Calculated properties

1. ReBr3 + Br channel of gas-phase ReBr4 dissociation: PBE0-D3(BJ)//ωB97X-D3(BJ) (remark: not checked against measurements) dissociation energy at 0 K 2.76 eV
2. bismuth-doped SiGe (F-43m) with a dopant concentration of 3.7×10²⁰ atoms/cm³ (1.56% of the silicon replaced), ordered alloy, periodic array of neutral dopants, at the undoped r2SCAN lattice, no spin-orbit coupling: HSE06 on r²SCAN geometries (remark: this method missed its lab check) m*e,opt of the undoped host in the RBA at matched carrier density 0.326 m0, bare plasma energy for the same number of electrons in the rigid bands of the undoped host 1.25 eV